First-principles data

At the DD-r2SCAN level, a vacancy–O defect pair (V<sub>N</sub>–O<sub>N</sub>) in wurtzite aluminum nitride (P6<sub>3</sub>mc) (in its lowest form at each charge) (remark: the pair may not be bound; its two charges lie on unlike sites or axes; not checked against measurements) shows an ε(+2/+1) − E<sub>v</sub> of 3.98 eV, a pressure coefficient of the (+2/+1) transition level relative to the valence band maximum of -2 meV/GPa and a pressure coefficient of the depth of the (+2/+1) charge transition level below the conduction band edge of 46 meV/GPa. According to PBEsol, Pb2Bi2Te5 (P-3m1) (r2SCAN structure) (remark: without dispersion, so weakly bound layers or chains may lie too far apart; its Fermi surface is small, so slight doping could change this greatly; it has a gap, or nearly one, in some functional, so may be no metal) has a (ρ₀λ)_a, constant mean free path of 224 ×10⁻¹⁶ Ω m², a (ρ₀λ)_c, constant mean free path of 799 ×10⁻¹⁶ Ω m² and a ρλ (constant λ, from direction-averaged σ) of 295 ×10⁻¹⁶ Ω m². At the CCSD(T)//ωB97X-D3(BJ) level, the electron-induced dipolar dissociation of gaseous WF<sub>3</sub>Cl into F⁻ and WF<sub>2</sub>Cl⁺ (remark: not checked against measurements; a ground state's spin is unsure) shows a thermochemical threshold E<sub>th</sub>(0 K) of 10.21 eV. According to RPBE//rev-vdW-DF2, the reaction CCC(C)O* → CCO* + C2* on Mo(110) has an E<sub>a</sub> from the adsorbed reactant of 0.15 eV. At the HSE06 level, Ti substituting for Ge in alpha-germanium selenide (remark: this method missed its lab check on levels) shows a ZPL of the conduction-band-to-defect transition (initial charge state +1) of 0.80 eV. According to LAK on r2SCAN geometries, a Ga atom (bonded to 4 O; 3.55 Å from the defect) at an O vacancy holding one H (charge +1; as H on metal; the missing O was bonded to 2 In and 2 Zn; nearest metals In at 2.0 Å, Zn at 2.2 Å, Zn at 2.2 Å, In at 2.6 Å and Zn at 3.2 Å) in InGaZnO<sub>4</sub> with an amorphous structure (remark: such values missed their lab check; a learned potential made the glass) has a ⁷¹Ga C_Q of 8.1 MHz. According to r2SCAN on HSE06 geometries, As on Si's site next to P on Si's site in α-quartz SiO2 (P3221) (charge +1, spin 1/2, about C1 symmetry, nucleus: O with 1 Si at 1.64 Å and 1 As at 1.72 Å, 1.72 Å from the atom with the most spin) (remark: this charge is never the stable one; in a test radical the isotropic part was over 25% off the all-electron value) has an a<sub>iso</sub>(¹⁷O) of -68.7 MHz and a uniaxial hyperfine constant b of the oxygen-17 nucleus (A∥ = a + 2b) of -7.40 MHz. At the PBE0-D3(BJ)//ωB97X-D3(BJ) level, the gas-phase reaction HCl + Si(CH3)(OSiH3)3 → CH4 + SiCl(OSiH3)3 (second reactant: a molecular model of a methyl; surface modeled: a low-k organosilicate) (remark: not checked against measurements) shows a Δ‡H at 298 K (singlet PES, referenced to separated reactants) of 144.8 kJ mol⁻¹. At the rev-vdW-DF2 level, surface-bound Rh(CH<sub>3</sub>NC(CH<sub>3</sub>)NCH<sub>2</sub>)(CO)<sub>2</sub> on RhAl(110) with mixed aluminum–rhodium termination (remark: this method missed its lab check; some starts fell apart, so it may be short-lived) shows a formation energy referenced to solid Rh and gas-phase CH<sub>4</sub>, NH<sub>3</sub>, H<sub>2</sub>O and H<sub>2</sub> of 6.46 eV. At the r2SCAN+rVV10 level, polar orthorhombic (Pca21) ZrO2 with Ge on 6.25% of the cation sites ((001) film at -1% biaxial strain, one quasi-random Zr30Ge2O64 cell, uniform polarization reversal through the tetragonal structure) (remark: not checked against measurements) shows a polarisation switching barrier of 24.6 meV per formula unit, an energy offset of the reversed-polarization state from the starting state, without dopant migration of 10.5 meV per formula unit and a spontaneous polarisation along c, taken as half the switched charge of 47.6 μC cm⁻². According to r2SCAN+rVV10//rev-vdW-DF2, the reaction 4 RhSi(s) + Rh(CH2CHCH2)(CO)2(g) → Rh5Si3(s) + SiO2(s) + 15/4 C(s) + 5/4 CH4(g) (remark: this method missed its lab check, putting depositions too far uphill) has a ΔE<sub>el</sub> for the reaction of -7.89 eV, a Gibbs reaction energy at 200 °C, all gases at 1 bar each of -7.44 eV, a Gibbs reaction energy at 300 °C, all gases at 1 bar each of -7.36 eV and a Gibbs reaction energy at 400 °C, all gases at 1 bar each of -7.26 eV. According to HSE06, an Si2=N• dangling bond near the Si<sub>3</sub>N<sub>4</sub>/polar GaN interfaces (5.5 Å into the amorphous Si3N4 from interface 1, the Ga face, (0001), of GaN against Si3N4, total charge 0, reaction: N• + H2 → N-H + H) (remark: one path at one site in one model; an end point may not be fully relaxed; the path dips below its end; not checked against measurements) has a final-state energy on the reaction path, measured from the unreacted neutral dangling bond and isolated H<sub>2</sub> of 0.01 eV. According to ωB97M-V/C-PCM//B3LYP-D4, Si-Si bond cleavage in Si(OH)<sub>3</sub>-SiH<sub>3</sub> (a cluster model of silicon) by OH⁻ in aqueous solution (3 further explicit waters, etchant at 1 mol/L, associative path) (remark: this method missed its lab check) has an overall free-energy barrier ΔG‡ (25 °C, largest climb from the reactants or any earlier minimum) of 47.2 kJ mol⁻¹ and a log₁₀(k<sub>TST</sub>/s⁻¹) per bond (25 °C, [etchant] = 1 M) of 4.5. At the HSE06 + Boltzmann transport with a constant mean free path level, tetragonal Ga5 Mg2 (I4/mmm) (r2SCAN structure) (remark: the same calculation in r2SCAN missed its lab check; a component's sign depends on the scattering that is assumed) shows an ordinary R<sub>H</sub> (B ∥ a, B → 0, 295 K) of 4.51 ×10⁻¹⁰ m³/C, a low-field ordinary Hall coefficient R<sub>H</sub> at 295 K for B ∥ c of -0.368 ×10⁻¹⁰ m³/C and a directionally averaged low-field Hall coefficient R<sub>0</sub> at T = 295 K of 2.88 ×10⁻¹⁰ m³/C. At the r2SCAN + transition-state theory with r2SCAN vibrations level, cubic Al1 Mo3 (Pm-3n) (0.2 at.% excess Al) (remark: this method missed its lab check on diffusion in compounds; a lower path may exist) shows an E<sub>a</sub>(D<sub>f</sub>.u., 300 °C) for net transport of whole formula units, non-tracer of 5.60 eV, a log10[D<sub>f</sub>.u. (cm² s⁻¹)] for net mass transport of complete formula units, not tracer diffusion, at 100 °C of -77.2, a log10[D<sub>f</sub>.u. (cm² s⁻¹)] for net mass transport of complete formula units, not tracer diffusion, at 300 °C of -50.8, a log10[D<sub>f</sub>.u. (cm² s⁻¹)] for net mass transport of complete formula units, not tracer diffusion, at 400 °C of -43.5, a pre-exponential factor of the net-transport (non-tracer) diffusion coefficient of whole formula units of 0.03 cm²/s and an activation volume ΔV* of the net-transport diffusion coefficient of complete formula units (not a tracer coefficient) of 0.91 atomic volumes. At the r2SCAN+rVV10 level, a free-standing (001)-cut membrane of rutile-structured TiO<sub>2</sub> (P42/mnm) comprising 16 cationic layers (bare) (remark: this method missed its lab check) shows a Δd_1,2/d<sub>bulk</sub> (cation layers counted from the surface, average of both surfaces) of -43.3 %, a Δd_2,3/d<sub>bulk</sub> (cation layers counted from the surface, average of both surfaces) of 37.3 %, a Δd_3,4/d<sub>bulk</sub> (cation layers counted from the surface, average of both surfaces) of -25.4 %, a Δd_4,5/d<sub>bulk</sub> (cation layers counted from the surface, average of both surfaces) of 22.4 %, a Δd_5,6/d<sub>bulk</sub> (cation layers counted from the surface, average of both surfaces) of -17.7 % and a Δd_6,7/d<sub>bulk</sub> (cation layers counted from the surface, average of both surfaces) of 16.5 %. According to ωB97X-D3(BJ), the gas-phase reaction SiCl(CH3)3 + Si(NH2)(OSiH3)3 → Si(CH3)3(NH2) + SiCl(OSiH3)3 (second reactant: a molecular model of an amino group on oxide; surface modeled: silicon oxynitride) has a length of the reacting Si–Cl bond in the first reactant of 2.08 Å, a Si–Cl Mayer bond order in the first reactant (reacting bond) of 1.09, a q(Si) (Hirshfeld, reactant 1) of 0.39 e, a length of the reacting Si–N bond in the second reactant of 1.70 Å, a Mayer bond order of the second reactant's reacting silicon–nitrogen bond of 1.31 and a Hirshfeld charge q(Si) at the reaction centre of the second reactant of 0.58 e. According to r²SCAN, an O atom (bonded to 4 In; 2.97 Å from the defect) at an O vacancy holding one H (charge +1; as H on metal; the missing O was bonded to 2 In and 2 Ga; nearest metals Ga at 2.0 Å, In at 2.1 Å, Ga at 2.3 Å, In at 2.7 Å and Ga at 3.3 Å) in amorphous In-Ga mixed oxide with a molar In-to-Ga ratio of 3:1 (remark: such values missed their lab check; a learned potential made the glass) has a ¹⁷O quadrupole coupling C_Q (eQV_zz/h) of -1.39 MHz and a η (EFG) of 0.89. At the transition-state theory on r2SCAN+rVV10 level, the reaction Si-C + HF → Si-F + H-C of one molecule with one Si-C bond in hydrogenated amorphous SiCN with 39 atomic percent hydrogen (simulated as Si<sub>36</sub>N<sub>22</sub>C<sub>28</sub>H<sub>54</sub>) (at one 1.85 Å bond picked as typical, with the attacked Si bonded to 1 H, 1 N and 2 C, and the leaving C to 1 H and 3 Si at angles of 106°, 110° and 116° to the bond) (remark: not checked against measurements; the glass is a bond-switching model; no tunnelling or back reaction) shows a common logarithm of the preexponential factor A in s⁻¹ (T = 900 °C, zero-point contribution included) of 12.6. At the optB88-vdW//r2SCAN+rVV10 level, the reaction C5HF6O2* + H2 → Hhfac + H* at a full inhibitor layer of hexafluoroacetylacetone (enol) (bound by Hhfac → C5HO2F6* + ½ H2; 2.7 per nm²) on clean Cu(111) (1.48 nm² cell) (remark: r2SCAN+rVV10 missed its lab check on layers' densities and losses; a lower path may exist) shows a ΔE‡ relative to the separated reactants of 0.62 eV and a maximum barrier from a local minimum on the reaction path of 0.44 eV. According to ωB97X-D3(BJ), gaseous Hf(NMe2)2(OH)2⁺ (doublet, cation of: bis(dimethylamido)dihydroxohafnium) has a zero-point energy of 5.137 eV. At the r²SCAN level, LiTaO3 (R3c) (LiNbO3-type structure, in tension along [0001], other stresses relaxed) shows an interatomic distance of the most elongated Ta-O neighbor pair at 12.5% strain in tension of 2.222 Å. According to B2GP-PLYP-D3(BJ)//ωB97X-D3(BJ), the gas-phase dissociative ionization e⁻ + SnH3(SMe) → SnH3 + SMe⁺ + 2 e⁻ (remark: not checked against measurements) has a thermochemical threshold E<sub>th</sub>(0 K) of 12.04 eV. According to RPBE on rescaled rev-vdW-DF2 geometries, migration of the H atom deeper into Rh at its (110) surface (1.6 H atoms/nm², from its most stable site on the surface to that up to 2.15 Å deep) has an energy barrier for the entire pathway, neglecting zero-point vibrational energy of 0.67 eV.